| formula | symmetry | theory | S K-edge XLD [Mb] | BSE core-exciton binding energy of the first S K-edge peak [eV] |
|---|---|---|---|---|
| (SF₃)(BF₄) (trifluorosulfonium tetrafluoroborate) | P3m1 | BSE on r2SCAN | 2.13 | 7.7 |